Within HSE12s+SOC, the (11-20) surface of HgBiAs [R3m] (10.0 Å thick film) is found to have a calculated energy band gap of 0.56 eV.
Within HSE06, a neutral Mg-on-Pt antisite in SrMgPt<sub>2</sub>Sn [I-4m2] (25-site supercell) is found to have a DOS within ~0.4 eV of E<sub>F</sub> of 0.389 states/eV per atom.
Within r2SCAN+rVV10, a neutral Li-on-Ti antisite (6-fold site) in LiFeTi<sub>2</sub>O<sub>6</sub> [R3] (40-site supercell) (remark: not the ground state) is found to have a calculated largest spacing between adjacent energy levels near the Fermi level of 0.453 eV and a calculated energy gap between occupied and unoccupied states of 0.000 eV.
The (100) surface of TlSe-type InGaSe2 [I4/mcm] (4.0 Å film) was studied in HSE06 (remark: doubtful: it includes the strain energy of another functional's geometry), where its specific surface energy equals 0.24 J/m².
Within mBEEF, BaScCuTe3 [P21/m] (remark: doubtful: it includes the strain energy of another functional's geometry) is found to have a formation enthalpy of -1.31 eV atom⁻¹.
Na substituting for Li (site 2 of 2) in wurtz-kesterite Li<sub>2</sub>CoSnS<sub>4</sub> (1 of 8 replaced) was studied in LDA (remark: doubtful: it includes the strain energy of another functional's geometry), where its substitution energy E<sub>sub</sub> equals 0.46 eV.
Neutral hydrogen at an interstitial site (H(i)) in BaTiN2 [P4/nmm, no. 129] (cell size N_atoms = 32) was studied in DD-RSH-CAM, where its calculated energy gap between occupied and unoccupied states equals 0.000 eV.
WRhPt<sub>3</sub>Ni [Cmcm] was studied in TM, where its DOS within ~0.4 eV of E<sub>F</sub> equals 1.067 states/eV per atom.
Within PET-OMat-S (machine-learned potential), As substituting for Sb in half-Heusler LuPtSb [F-43m] (1 of 8 replaced) is found to have a substitution energy E<sub>sub</sub> of 0.31 eV.
Ca<sub>2</sub>Pd<sub>2</sub>Au<sub>3</sub> [C2/m] was studied in vdW-DF3-opt1, where its DOS within ~0.2 eV of E<sub>F</sub> equals 0.342 states/eV per atom.
Within EAM (force field), the (110) surface of TaPd<sub>2</sub>Cu [P4/mmm] (8.0 Å thick film) is found to have a specific surface energy of 1.57 J/m².
Within r2SCAN+D4, a neutral In-on-As antisite (site 2 of 4) in In<sub>5</sub>AlAs<sub>4</sub>Sb<sub>2</sub> [P3m1] (36-site supercell) (remark: doubtful: the moment doesn't fit the electron count, so bands are partly filled on this k-mesh) is found to have a M<sub>tot</sub> per cell of 1.556 μB and a maximum spin magnetic moment on a single atom of 0.193 μB.